Simulation summary

RPBE on r2SCAN geometries gives Mn solute in hexagonal NbSi2 (P6222) (rich limits set by the pure elements or spontaneous vacancies, ignoring other compounds) (remark: the same calculation in r2SCAN missed its lab check; this route is in doubt) an equilibrium activation energy of diffusion by Nb vacancies, from its most stable site (Nb-rich) of 8.92 eV and an equilibrium activation energy of diffusion by Nb vacancies, from its most stable site (Si-rich) of 6.36 eV.